{"formula": "Ga2AlPAs2", "sg": "Imm2", "xc": "r2SCAN", "V/N [Å3/atom]": 21.9}